formula, symmetry, case, method, energy relative to the unstrained cell [meV/atom], "mean in-plane stress, positive in tension [GPa]"
2H-germanium, -, "under biaxial strain of +2.4% in the (0001) plane, other dimensions fixed", MS-PBEl, 18.46, 4.882
ordered Cd0.25Hg0.75S0.25Te0.75, Amm2, "under biaxial strain of +1.6% in the (001) plane, other dimensions fixed", GAM, 2.844, 0.959